First-principles data

Formula  Space group  Method  Magnetic moment [μB/atom]
TiNbPt₂  P4/mmm  DFT-r2SCAN  0.17
Cu2Cr3HfS8  Pmna  DFT-r2SCAN  0.58
Nb₅Fe₆Al  Immm  DFT-r2SCAN  0.00
ZnNi₂O₄  I4₁/amd  r2SCAN+U  0.29
NaScCrCl₆  C2/c  r2SCAN+U+rVV10  0.44
GeIrO₄  Cmmm  DFT-r2SCAN  0.00
Mn₂Zn₁₁  I4̄3m  DFT-r2SCAN  0.00
Ac₂MgFeO₆  C2/m  r2SCAN+U  0.40